BaGa2As2 (space group P21/c); PET-OMat-S (machine-learned potential); E_f: -0.64 eV per atom
WHfSTe3 (space group P3m1); DFT (r2SCAN) (remark: doubtful: it includes the strain energy of another functional's geometry); E_f: -0.47 eV per atom